First-principles data

crystal, space group, case, functional, remark, result
TiCu2Rb2S4, "P42/mcm, tetragonal", "under biaxial strain of +1% in the (001) plane, other dimensions fixed", DFT-PBEsol, doubtful, directionally averaged hole effective mass (harmonic mean) 1.189 m_e
Ni3Nb, "P63/mmc, hexagonal", -, MGGAC, -, density of states within about 0.2 eV of the Fermi energy 0.533 states/eV per atom
Ti7Nb6, "R-3m, rhombohedral", -, PET-OMat-S (machine-learned potential), -, bulk elastic modulus 128 GPa
TiIr, P4/mmm, -0.8% uniaxial strain along [001], TPSS, -, density of states within about 0.2 eV of the Fermi energy 0.992 states/eV per atom; average v_F 4.206 10⁵ m/s; uniaxial stress (tension positive) -1.877 GPa
PtSn3S6Se2, "P3m1, trigonal", -, vdW-DF-C09, -, m_e* 0.50 m_e
Hg2Cd2MgTe5, "Imm2, orthorhombic", biaxially strained by +1.5% in the (001) plane, DFT-PBEsol, doubtful: the gap is so narrow that the bands may be inverted, m_e* 0.03 m_e
In2CuPdNi2, "P-6m2, hexagonal", -, DFT-HSE06, -, atomic volume 15.0 A^3/atom
Pb3Cl4Br2, P-3m1, -, DFT (LDA), -, second-order elastic constant C33 61.37 GPa; second-order elastic constant C44 17.95 GPa; Poisson's ratio from the Hill-averaged bulk and shear moduli 0.397; longitudinal acoustic velocity (polycrystalline average) 3.344 km/s; transverse elastic wave velocity in the polycrystal 1.380 km/s; Debye temperature from elastic constants 153.4 K
CuAu2AsO4, "P1, triclinic", -, B1WC, -, calculated E_g 1.09 eV
RuAsSe, "P21, monoclinic", biaxially strained by +3% in the (001) plane, DFT-PBEsol, -, calculated direct band gap 0.944 eV
AlCd2NaTe4, "I-42m, tetragonal", -, MACE-MPA-0+D3(BJ) (machine-learned potential), doubtful: it relaxed to a cell whose proportions differ from the given one's by over 8%, formation energy per atom -0.48 eV per atom
Bi2Sb4O8BrCl, "I4/mmm, tetragonal", -, TASK, -, m_e* 0.32 m_e